{"formula": "Pr9Sb5O5", "sg": "P4/n", "xc": "r2SCAN+rVV10", "real part of the dielectric function at 633 nm": 12, "imaginary part of the relative permittivity at 633 nm": 6.1}
{"formula": "Hf4Co3Ru", "sg": "I4/mmm", "xc": "r2SCAN", "Hf-5d N(EF) per eV per Hf atom": 0.50, "Co-3d N(EF) per eV per Co atom": 0.19, "Ru-4d N(EF) per eV per Ru atom": 0.17}